{"compound": "Pb2AlTaO6", "space_group": "P4/mmm", "method": "HSE06", "heat of formation [eV atom⁻¹]": -2.27}
{"compound": "Re2CoGa", "space_group": "F-43m", "system": "on the lattice of Mn2CoGa", "method": "OFR2", "net magnetic moment μ [μB/atom]": 0.43}
{"compound": "rhombohedral CsLiH2", "space_group": "R3m, #160", "method": "PBEsol+D4", "average electron effective mass [m_0]": 0.58}
{"compound": "B2 TiCo", "space_group": "Pm-3m", "system": "+4.5% shear strain between [001] and [110]", "method": "MEAM (force field)", "remark": "without LO-TO splitting", "top zone-centre optical mode [cm^-1]": 328}